Simulation summary

r2SCAN+rVV10 run on polar Pca2₁ ZrO2 containing Sc on 12.5% of cation sites together with compensating O-site vacancies on 3.12% of O sites, epitaxially strained to the (001) plane of the polar phase at 0% biaxial strain, in its own lowest-energy orientation, single Zr28Sc4O62 SQS finished: average effective coordination number of Sc = 6.2, mean bond distance of Sc to its bonded neighbours = 2.136 Å, average effective coordination number of Zr = 6.6, mean bond distance of Zr to its bonded neighbours = 2.139 Å, average effective coordination number of O = 3.4, mean bond distance of O to its bonded neighbours = 2.140 Å
r2SCAN+rVV10 run on tetragonal (P42/nmc) phase of HfO2 doped with Sc on 6.25% of cation sites, with 1.56% of the O sites vacant for charge compensation, epitaxially strained to the (111) plane of the polar phase at -2% biaxial strain, in its own lowest-energy orientation, single Hf30Sc2O63 SQS (remark: the tetragonal cell is distorted, and is tetragonal only on average) finished: average effective coordination number of Sc = 6.3, mean bond distance of Sc to its bonded neighbours = 2.156 Å, mean bond distance of Hf to its bonded neighbours = 2.126 Å